DD-PBE0 on HSE06 geometries predicts that a Cu–Al defect pair (Cu_i–Al_Si) in low quartz (SiO2) (charge +1, spin 1/2, about C1 symmetry, nucleus: Al with 4 O at 1.67 to 1.81 Å, part of the defect, 2.73 Å from the atom with the most spin) (remark: the sign means little, as η is near 1) has a ²⁷Al quadrupolar coupling constant of -14.6 MHz. r2SCAN on HSE06 geometries gives substitutional O on the N site (O_N) in AlN (charge 0, spin 1/2, about Cs symmetry, nucleus: Al with 4 N at 1.87 to 1.90 Å, 3.12 Å from the atom with the most spin, mean of 2 alike) (remark: this charge is never the stable one) a ²⁷Al quadrupolar coupling constant of 2.05 MHz and a N↑ − N↓ in the atom's Voronoi cell of 0.012 electrons.